HBr-adsorbed AlN(10-10) (surface density 4.3 HBr nm⁻², no preadsorbed species), A = 0.93 nm² per surface cell by r2SCAN+rVV10 (remark: from a provisional projection) => ⟨ICOHP⟩ of intact Al–N back bonds, before modification, surface Al sites taking up 1 added Br -6.41 eV, final-state average ICOHP of the unbroken back bonds to N of surface Al atoms having 1 added Br neighbours -5.39 eV
hydroxylated rutile SnO2(110), with 4.7 terminal OH and 4.7 bridging OH per nm², C atom (in C3H9Si; bonded to 3 H and Si; one of 3 alike) of the adsorbed product of the step O-H* + SiMe3(NMe2) → O-SiMe3* + HNMe2, areal coverage of 0.78 per square nanometer by PBEsol ΔSCF on r2SCAN+rVV10 geometries (remark: its lab check passed, but had no case like this; the product may have lower forms) => carbon 1s ionisation energy referred to the adsorbate-free surface's vacuum level after calibration against a single measured line 288.89 eV
gaseous Zn(SiH3)2 by PBE0-D3(BJ) => molecular dipole moment 0.00 D, HOMO energy level -6.88 eV, calculated HOMO-LUMO energy gap 5.43 eV, ZPVE 126.1 kJ mol⁻¹, S⦵(298 K) 337 J/(mol K), harmonic frequency of the strongest IR band 836 cm⁻¹
gas-phase RuF2Cl2 fragmenting into RuFCl2 and atomic fluorine by PBE0-D3(BJ)//ωB97X-D3(BJ) (remark: not checked against measurements; a ground state's spin is unsure) => energy required to break the bond at T = 0 K 3.09 eV